formula & system & functional & remark & mean S-Al ICOHP for added S bonded to 2 Al [eV] & mean ICOBI per S–Al bond, added S with 2 Al neighbors \\
\hline
initially bare α-Al2O3(0001), after replacing 2.9 O per nm² by S & lateral cell area of 1.37 nm² & r²SCAN+rVV10 & a rebuilt layer, which a real surface needn't reach; from a provisional projection & -6.70 & 0.96 \\